First-principles data

SOGGA gives a neutral vacancy on the In sublattice (V(In)) (site 2 of 2) in In₂Al₂P₃As in P3m1, No. 156 (supercell size: 32 atoms, reference: pure elements) (remark: doubtful: it includes the strain energy of another functional's geometry) a formation energy of 3.98 eV.
SG4 predicts that a neutral vacancy on the Pd sublattice (V(Pd)) (site 2 of 3) in CaPd₆Cu₆ in C2/m, No. 12 (supercell size: 26 atoms, reference: pure elements) (remark: doubtful: it includes the strain energy of another functional's geometry) has a formation energy of 1.63 eV.
PBEsol+DMFT gives a freestanding sheet of MnTe₂ in P-3m1, No. 164 (N = 2 layers) a largest screened d-shell local moment in the paramagnetic phase of 3.235 Bohr magnetons and a maximum short-time (τ = 0) d-shell moment of 3.447 Bohr magnetons.
r²SCAN-L gives the YbRu₂Ge₂(100) surface in I4/mmm, No. 139 (film thickness 8.4 Å) a workfunction of 4.23 eV.